[r2SCAN+rVV10] (101)-oriented alpha-cristobalite SiO2 with a silanol number of 4.9 OH/nm2 (all single silanols), reaction O-H* + SiI4 → O-SiI3* + HI (first ligand exchange), in-plane supercell area of 1.63 nm² (remark: not checked against measurements): reactant adsorption energy (negative if bound) = -0.64 eV, energy of the separated products relative to the separated reactants = -0.49 eV, overall reaction energy at the most favourable site found (isolated reactants → isolated products) = -0.68 eV, energy of the adsorbed products relative to the separated reactants, prior to desorption = -0.90 eV, desorption energy of the gaseous byproduct = 0.41 eV